First-principles data

Crystal, Case, Functional, Remark, Isotropic hyperfine parameter a for ¹⁷O [MHz], Anisotropic part b of the ¹⁷O hyperfine interaction (A∥ = a_iso + 2b) [MHz], Nuclear quadrupole coupling constant of ¹⁷O [MHz], ηQ, Site spin magnetisation (Voronoi-cell integration) [electrons], Site-projected net spin of s character (PAW sphere) [electrons]
sapphire (aluminum(III) oxide), "complex formed by a Si-for-Al substitution and a Hf-for-Al substitution (SiAl–HfAl), charge -1, spin 1/2, about C3 symmetry, nucleus: O with 4 Al at 1.86 to 1.98 Å, 3.0 Å from the atom with the most spin, mean of 3 alike", HSE06 hybrid DFT, this charge is never the stable one, -33.8, -3.46, 2.35, 0.42, 0.042, 0.004